{"formula": "monoclinic KBaAsS₃", "sg": "P2₁/c", "xc": "HSE06", "theoretical least direct gap [eV]": 3.05, "theoretical band gap with spin-orbit coupling [eV]": 2.99}